First-principles data

Compound & Symmetry & System & Method & Result & observed \\
\hline
CoPdCu2N & P4/mmm & under biaxial strain of -4.5% in the (001) plane & DFT-r2SCAN & theoretical band gap 0.00 eV & - \\
SiGe & Amm2 & +4.5% shear strain between [100] and [001] & revTPSS & total energy per atom referenced to zero strain 9.234 meV per atom; shear stress 3.098 GPa & - \\
InGa5AlSb7 & R3m & - & DFT-r2SCAN & density 5.342 g/cm³; average nearest-neighbor distance 2.667 Å; lattice constant a 4.386 Å; unit cell dimension c 75.17 Å; mean Sb-site bond distance (CN = 4) 2.686 Å & - \\
Mg2Cd2Hg2Te3S3 & C2 & - & PET-MAD-S 1.6 (machine-learned potential) & ΔE_f -0.74 eV/atom & - \\
Be2SnSiAs4 & I-4 & (110) plane strained biaxially by +1.6%, remaining dimensions unchanged & evGW0@r2SCAN & theoretical E_g^dir 1.644 eV & - \\
ordered Mg0.4Cd0.6Se & Cm & - & DFT-PBEsol & theoretical band gap 1.19 eV & - \\
CdZnSn2As4 & I-4 & - & DFT-PBEsol & single-crystal elastic constant C44 37.05 GPa; Poisson's ratio from the Hill-averaged bulk and shear moduli 0.294; polycrystalline longitudinal elastic wave velocity v_l 4.105 km s⁻¹; polycrystalline transverse sound velocity 2.217 km s⁻¹; θ_D from the mean sound velocity 247.3 K & - \\
Ni3B & R-3c & - & DFT-r2SCAN & minimum optical phonon frequency ω_min at the Γ point (imaginary modes negative) 92.05 cm⁻¹ & - \\
SrCaS2O8 & P-3m1 & - & DFT-r2SCAN & minimum optical phonon frequency ω_min at the Γ point (imaginary modes negative) -48.76 cm⁻¹ & - \\
BiSBr & P2_1/m & - & evGW@r2SCAN & theoretical band gap 2.63 eV & BiSBr (SbSI type, Pnma): band gap 1.88 eV \\
CaMg2Pt2 & I4/mmm & cell parameters taken from CaMg2Au2 & rMS-RPBEl & density of electronic states g(E) within roughly 0.2 eV on either side of the Fermi level 0.369 states/eV per atom & - \\
orthorhombic CdP2 & - & -1.5% strain along [010], no Poisson relaxation & DFT-r2SCAN & static dielectric constant 10.5 & - \\
Sc2SSe2 & Immm & at 3 GPa & DFT-r2SCAN & lattice constant a 3.690 Å; cell length b 5.344 Å; unit cell dimension c 11.22 Å; density 4.201 g/cm³; average nearest-neighbor distance 2.605 Å; minimum first-shell coordination distance d_min of Sc 2.568 Å & - \\
SrPdAl3 & I4mm & under +1.12% shear between [001] and [110] & DFT-r2SCAN & average nearest-neighbor distance 2.687 Å; minimum first-shell coordination distance d_min of Al 2.537 Å; maximum first-shell bond length around aluminum 3.089 Å & - \\
LaCu2Zn2B & P4/mmm & - & DFT-r2SCAN & ΔE_f -0.12 eV/atom & - \\
PtCoO2 & R-3m & +1.5% shear strain between [0001] and [11-20] & DFT-r2SCAN & average nearest-neighbor distance 1.919 Å; minimum first-shell coordination distance d_min of Co 1.892 Å; maximum first-shell bond length around cobalt 1.897 Å & - \\